DFT results

Q: What does DFT-PBEsol give for V(Ga)^× (site 4 of 6) in ordered GaAs0.25Sb0.75 in Cm (32-atom host supercell, chemical potentials taken from the elemental phases)?
A: The formation energy E_f is 2.0 eV.

Task: estimate the PET-OMat-S (machine-learned potential) result for V(S)^× in Ti4GaC2S in P-6m2 (32-atom host supercell, chemical potentials taken from the elemental phases).
Answer: formation energy E_f 3.4 eV

Q: What does rev-vdW-DF2 give for V(Cu)^× (next to 4 Al, 4 Cu and 4 Nb) in TaNbCu3Al3 in P4mm (32-atom host supercell, chemical potentials taken from the elemental phases) (remark: doubtful: it includes the strain energy of another functional's geometry)?
A: The formation energy E_f is 1.4 eV.

Task: estimate the DFT (r2SCAN) result for Sn(Ge)^× (site 1 of 3) in SnGe4O9 in C2 (28-atom host supercell, chemical potentials taken from the elemental phases).
Answer: formation energy E_f 0.4 eV